Within GGA-PBEsol, Fe₃NiB₂ in Fmm2 is found to have a lattice parameter a of 4.164 Å, a lattice parameter b of 7.036 Å, a unit-cell parameter c of 7.094 Å, a ρ of 7.920 g/cm^3, a mean nearest-neighbour (NN) spacing of 2.118 Å and a shortest bond length from B to its first coordination sphere of 2.082 Å.

Within EAM (force field), Fe₂Co₂Ni in I4mm (+3.6% shear strain between [110] and [001]) is found to have an E_strained − E_unstrained of 5.581 meV atom⁻¹ and a shearing stress (τ) of 4.381 GPa.

Within GGA-PBE, ScBN₂ in Cm (-2% biaxial strain in the (001) plane) is found to have an E_strained − E_unstrained of 7.515 meV atom⁻¹ and an average of the two in-plane principal stresses (tension taken as positive) of -6.132 GPa.

Within LDA (VWN), beta-NiAs₂ (remark: doubtful: it includes the strain energy of another functional's geometry) is found to have a ΔE relative to C2/c of -146.1 meV atom⁻¹.